rev-vdW-DF2 run on interstitial sulfur just below the aluminum-terminated (100) surface of RuAl, 1.4 S atoms/nm², most stable site up to 2.15 Å deep (remark: this method missed its lab check on pure metals; a host atom moved far off its site; metastable, as a structure with a displaced host atom lies over 1 eV lower) finished: absorption energy (S taken from gaseous H2S minus H2, negative if exothermic) = 2.16 eV, energy relative to S on the surface = 4.05 eV
RPBE on rescaled rev-vdW-DF2 geometries run on F absorbed interstitially just under the (111) surface of Al, 2.0 F atoms/nm², most stable site 2.15 to 4.3 Å deep (remark: the same calculation in rev-vdW-DF2 missed its lab check on pure metals) finished: absorption energy (F taken from gaseous HF minus ½ H2, negative if exothermic) = 0.70 eV